DFT results

* In2AlN3 in P-3m1, (11-20) surface, 6.3 Å film: r²SCAN+D4 calculated energy gap 0.00 eV
* Sr2IrZn in R3m: vdW-DF N(E) within ~0.2 eV of EF 0.681 states/eV per atom, mean Fermi velocity ⟨vF⟩ 4.339 10⁵ m/s
* CNNb2Zr2 in No. 99, neutral missing Zr atom (next to 1 N), 24 atoms per supercell: WC N(E) within ~0.4 eV of EF 0.771 states/eV per atom
* IrO6Sr4 in No. 167: r²SCAN a 9.752 Å, lattice parameter c 11.85 Å; vs expt.: a = 9.734, c = 11.892 Å (K4CdCl6 type)
* CoRhSi2Sr in No. 119, Si-site Ni, site fraction 1/10: r²SCAN a 4.036 Å, lattice parameter c 10.55 Å, average distance from the dopant site to its 4 nearest neighbors 2.488 Å, lattice volume change on a per-atom basis -0.499 %
* S2TaTe2Zr in No. 156, Ta-site vanadium, site fraction 1/4: HSE06+D3(BJ) N(E) within ~0.4 eV of EF 0.235 states/eV per atom, spin polarization near the Fermi level -0.10 %, net magnetic moment of the simulation cell (spin only) 3.047 μB, largest atomic spin magnetic moment 2.345 μB
* ScSbSe2Te in Cm: r²SCAN+D3(BJ) harmonic mean of the directional hole effective masses 0.295 m_e
* O3TiV in No. 1, Ti-site Pt (site 3 of 4), site fraction 1/8: PBEsol (remark: not the ground state; doubtful: two programs disagree under PBEsol) net magnetic moment of the simulation cell (spin only) 8.988 μB
* Br6MnV2 in No. 12, 2D sheet, 2 layers thick: r²SCAN+rVV10 (remark: not the ground state) calculated energy gap 1.62 eV
* Ba2CdSe3 in No. 62: HSE06 calculated maximum gap around the Fermi energy 2.535 eV, calculated HOMO-LUMO energy gap ΔEHL 2.535 eV
* C5Ge2Si7 in No. 44, neutral Si self-interstitial, 28-atom supercell, referenced to the pure elements: r²SCAN-L (remark: doubtful: it includes the strain energy of another functional's geometry) formation enthalpy 3.26 eV
* AuNbRh(110) slab in No. 107, film thickness 4.7 Å: r²SCAN average nearest-neighbor distance 2.518 Å, film thickness (nucleus to nucleus) 2.713 Å, smallest interatomic separation 2.401 Å
* Al2Ru in No. 70: HSE03 calculated min. direct gap 1.565 eV
* Ga4ScZr(010) slab in No. 44, film thickness 6.6 Å: HSE06 N(E) within ~0.2 eV of EF 0.406 states/eV per atom
* Br2Li4O(100) slab in No. 139, film thickness 3.9 Å: HSE06 valence band maximum below the vacuum level 6.68 eV
* Ag2La5Sb in No. 140, neutral missing La atom (12-fold site), 32-atom supercell, referenced to the pure elements: PBEsol formation enthalpy 1.23 eV
* Li7VN4 in P42/nmc, neutral V vacancy, 48-atom cell: PBEsol net magnetic moment of the simulation cell (spin only) 5 μB, largest atomic spin magnetic moment 0.789 μB
* La2ZnPtO6 in R-3, (11-20) surface, 8.5 Å film: WC (remark: doubtful: it includes the strain energy of another functional's geometry) specific surface energy 1.40 J/m2
* Cu3Ni2Y2(100) slab in No. 12, film thickness 13.2 Å: HISS calculated energy gap 0.00 eV
* In4IrRh2(10-11) slab in No. 166, film thickness 3.8 Å: r²SCAN calculated energy gap 0.00 eV
* VCr2Mn in F-43m, (110) surface, 10.0 Å film: r²SCAN+rVV10 (remark: doubtful: the run may have ended in a false, metastable or unconverged electronic or spin state) net spin moment 0.88 μB/atom
* ordered In0.625Ga0.375Te0.25Se0.75 in No. 1, Se-site Bi (site 3 of 6), site fraction 1/12: vdW-DF-cx (remark: doubtful) net magnetic moment of the simulation cell (spin only) 0.331 μB, largest atomic spin magnetic moment 0.138 μB
* Ag6NbSbSe6Te2 in No. 160: SCAN (remark: doubtful: it includes the strain energy of another functional's geometry) E_f -0.16 eV/atom
* Zn2AlNO2 in Cmc21: HSE06 calculated energy gap 3.28 eV
* La2AgSi2 in C2/m: r²SCAN cell volume per atom 24.5 A^3/atom
* ordered Mg0.25Cd0.75S0.75Se0.25(010) slab in No. 8, film thickness 6.2 Å: r²SCAN specific surface energy 0.51 J/m2
* InBi in Pmmn, (010) surface, 8.5 Å film: vdW-DF-cx (remark: doubtful: it includes the strain energy of another functional's geometry) specific surface energy 0.60 J/m2
* IrCoPbO6 in P-31m: r²SCAN E_f -0.96 eV/atom
* GeInLa2 in No. 38: HSE12s N(E) within ~0.4 eV of EF 0.715 states/eV per atom
* Bi2FeO6Sn(010) slab in No. 14, film thickness 6.0 Å: PBEsol+U valence band maximum below the vacuum level 4.67 eV
* FeHfMgSc in No. 99: PBEsol E_f -0.11 eV/atom
* Fe3As in Pm-3m, (111) surface, 8.3 Å film: LDA specific surface energy 1.69 J/m2